We ran HSE on Sn on Sb's site in BiSbTe3 (P2/m) (an ordered alloy, with the pure elements as reservoirs) (remark: an unsure finite-size correction; not checked against measurements) and found that its ΔHf (EF = E_VBM + Eg/2) is -0.33 eV, its stable charge state q at midgap EF is -1 e and its energy of formation for net charge -1 with the electron chemical potential at the VBM is -0.01 eV.

When a Na_Ga center in GaAlSb2 (P-4m2, No. 115) (an ordered alloy) is calculated with r2SCAN+rVV10 with HSE06 band edges (remark: spin-orbit coupling matters here, and is left out; may be too deep; only probably shallow), the E(0/-) - E_VBM is 0.07 eV and the E_CBM - E(0/-) is 1.02 eV.

When an O atom (bonded to 1 Ga and 3 Zn; 2.56 Å from the defect) at an O vacancy holding two H (charge +2; as one H on metal and a hydroxyl; the missing O was bonded to 1 Ga and 3 Zn; nearest metals Ga at 1.7 Å, Zn at 2.3 Å, Zn at 2.8 Å, Zn at 3.0 Å and Zn at 3.4 Å) in Ga-Zn-O in the amorphous phase (Ga:Zn at. ratio 1:2) is calculated with r²SCAN (remark: such values missed their lab check; a learned potential made the glass), the ¹⁷O C_Q is -2.57 MHz and the quadrupolar asymmetry parameter ηQ is 0.40.

When a single V adatom on Al(100) is calculated with GGA-PBEsol (remark: the same calculation in r2SCAN+rVV10 missed its lab check on metal adatoms), the ΔE_ads from the free atom (negative = exothermic) is -3.942 eV.

When a Na_C center in 3C-SiC (F-43m, No. 216) (charge +2, 1 unpaired electron, Na relaxed off the site, no free-carrier scattering, 1e20 defects/cm³, 300 K, relaxation-time approximation) is calculated with r2SCAN + T-matrix and Boltzmann transport (remark: this method missed its lab check on dopants that give free carriers; the defect's scattering is probably a little low; leaves out scattering by the defect's spin or reorientation; rough, as an atom is too loosely held to be harmonic), the phonon frequency at 50% thermal conductivity accumulation is 3.0 THz and the MFP below which phonons contribute 50% of the lattice thermal conductivity is 410 nm.

We ran GGA-PBEsol on the band of the Mo-O stretch of O bonded to Mo (the lower in wavenumber of 2 such; one mode per cell) at the reacting site after the step S-H* + MoO2Cl2 → S-MoO2Cl* + HCl on zinc-blende ZnS(110), with one H2S for each top Zn, a third of them split into SH and H (1.2 nm² cell) (remark: not checked against measurements; the product may have lower forms; rough, from few k-points) and found that its infrared intensity per cell, sum of the two in-plane polarizations is 400 km/mol.

We ran r2SCAN with HSE06 band edges on a B_i center in α-Al2O3 (remark: a lower state may be missing) and found that its reorganization energy for hole capture by the q = +1 defect is 1.98 eV, its mean phonon energy ħω for hole capture at q = +1 is 99 meV, its lower limit of the Huang-Rhys parameter for hole capture at q = +1 is 19.9 and its classical barrier ΔEb for non-radiative hole capture in the +1 charge state is 1.03 eV.

We ran PBEsol (partly with r2SCAN force constants) + T-matrix and Boltzmann transport on a Fe_i center in wurtzite GaN (charge +3, 5 unpaired electrons, no free-carrier scattering, 1e20 defects/cm³, averaged over directions) (remark: the same calculation in r2SCAN missed its lab check on dopants that give free carriers; the defect's scattering is probably a little low; leaves out scattering by the defect's spin or reorientation) and found that its loss of lattice thermal conductivity (LTC) at 300 K is 58 % and its 1/κ_defective − 1/κ_pristine at 300 K is 6.1 m K/kW.